Computed values

Within B3LYP-D4/C-PCM with no outer waters, aqueous [Ru(C2HO4)(H2O)5]⁺ (octahedral, singlet, ligand bound by 1 carboxyl O, protonated at carboxyl O; ligand, in any protonation state: oxalate) is found to have a highest harmonic wavenumber of 3804 cm-1. [La(C10H12N2O8)(H2O)3]- (solvent: water) (roughly capped square antiprismatic, singlet, ligand bound by 2 amine N and 4 carboxyl O; ligand, in any protonation state: ethylenediaminetetraacetate) was studied in B3LYP-D4/C-PCM with no outer waters, where its highest harmonic wavenumber equals 3821 cm-1.